First-principles data

We ran r²SCAN on Ni3Sb on ZnO(000-1) and found that its interface energy E_int is 1.18 J/m2. We ran r²SCAN on ReB2 on 4H-SiC(0001) and found that its interface energy E_int is 2.18 J/m2. We ran r²SCAN on GdB2 on 6H-SiC(0001) and found that its interface energy E_int is 1.53 J/m2. We ran r²SCAN on Hf2Cu on InP(110) and found that its interface energy E_int is -1.07 J/m2. When ZrBi on Ge(110) is calculated with r²SCAN, the interface energy E_int is 0.12 J/m2. When Pt on CdS(000-1) is calculated with r²SCAN, the interface energy E_int is 0.86 J/m2. We ran r²SCAN on Pt3Sn on GaP(001) and found that its interface energy E_int is 0.37 J/m2. We ran r²SCAN on PtSb on c-BN(110) and found that its interface energy E_int is 3.46 J/m2. When Pd3Pb on GaN(0001) is calculated with r²SCAN, the interface energy E_int is 0.93 J/m2. When Zr5Si3 on BeTe(001) is calculated with r²SCAN, the interface energy E_int is 0.65 J/m2. When Ni2B on Ge(110) is calculated with r²SCAN, the interface energy E_int is 0.93 J/m2. When MoIr3 on SiGe(110) is calculated with r²SCAN, the interface energy E_int is 0.98 J/m2.